Calculated properties

Formula  System  Functional  Remark  Result
amorphous SiO2 with 4.1 OH per nm²  etch step (*O)2SiF(OH) + HF(g) + HF(g) → (*O)SiF2(OH) + *OH + HF(g) (HF breaking the Si-O back bond, with a second HF as the proton's relay), at a site where one Si atom starts bonded to F at 1.59, O at 1.59, O at 1.61, O at 1.63 Å, 1.45 nm² cell  r²SCAN+rVV10  this method missed its lab check on barriers; a better way to the gas may need less; one patch of a glass that a learned potential made; one site of one small amorphous model; the reference surface relaxed to a lower form; the surface is metastable, as it has a lower form  largest cumulative energy rise from any state to a later one on the reaction and desorption pathway 0.91 eV
hydrogen ingress at the (0001) face of ruthenium  the most weakly bound atom of an adsorbed layer of 10.5 H atoms/nm² (6 per cell), with the others left on the surface, from its most stable site on the surface to that up to 2.15 Å deep  rev-vdW-DF2  not checked against measurements; metastable, as a structure with another adatom moved lies lower; the saddle leads to a state with another adatom moved  overall barrier height excluding zero-point energy 0.94 eV
adsorbate-free Mo(110)  reaction F* + BF2* → BF3 (ligand's removal by a reducing agent's fragment; following BF3 → BF2* + F*; the grafted B is bonded to two Mo of the surface), 1.12 nm² cell  r²SCAN+rVV10  not checked against measurements; a higher saddle may lie on the way  max(Ej − Ei) over all states i and later states j of the reaction path, including the desorbed state 0.89 eV
inward fluorine diffusion at TiSi2(111) (C54 phase, Si-terminated)  axes a < b < c, 1.5 F atoms/nm², from its most stable site on the surface to that up to 2.15 Å deep  rev-vdW-DF2  not checked against measurements; the clean surface is partly reconstructed  overall barrier height excluding zero-point energy 2.95 eV; change in the energy barrier on including zero-point energy 0 eV; pre-exp. factor (300 °C) 1.2e+12 s⁻¹
inward diffusion of O at the Cu(100) surface  1.7 O atoms/nm², from its most stable site up to 2.15 Å deep to that 2.15 to 4.3 Å deep  rev-vdW-DF2  -  overall barrier height excluding zero-point energy 0.29 eV; change in the energy barrier on including zero-point energy -0.01 eV; pre-exp. factor (300 °C) 6.1e+12 s⁻¹
Si(001)-(2×1):Cl  reaction SiH4(g) + Cl* → H* + SiH3Cl(g) (exchange with a surface group; the two bonds swap partners) at a surface Ge atom next to Ge, 2.36 nm² cell  ωB97M-V//r²SCAN+rVV10  not checked against measurements; a higher saddle may lie on the way; includes a rearrangement after desorption; other bonds change too; the saddle covers only a later part of the step  max(Ej − Ei) over all states i and later states j of the reaction path, including the desorbed state 1.36 eV
inward hopping of H atoms at the NiSi(111) surface with Ni/Si termination  axes b < a < c, 1.3 H atoms/nm², from its most stable site up to 2.15 Å deep to that 2.15 to 4.3 Å deep  BEEF-vdW on rescaled rev-vdW-DF2 geometries  not checked against measurements  overall barrier height excluding zero-point energy 0.40 eV
outward C diffusion at Rh(111)  1.8 C atoms/nm², from its most stable site 2.15 to 4.3 Å deep to that up to 2.15 Å deep  RPBE on rescaled rev-vdW-DF2 geometries  -  overall barrier height excluding zero-point energy 1.99 eV